First-principles data

Compound	Space group	Case	Functional	Result
ScSrC3	C2/m	(001) slab	r2SCAN+rVV10	workfunction 3.20 eV
Ni2Mg3	P4/mbm	(221) slab, non-spin-polarized	r2SCAN meta-GGA	γ_surf 1.19 J/m²